DFT results

Within DFT-r2SCAN, orthorhombic La₂Fe₄AsPN₂ in Amm2 (moments aligned ferromagnetically) (remark: doubtful: it includes the strain energy of another functional's geometry) is found to have a formation energy of -0.63 eV atom⁻¹.